First-principles data

r2SCAN meta-GGA predicts that Cu2B2S3Se [C2] has an atomic volume of 15 Å³/atom.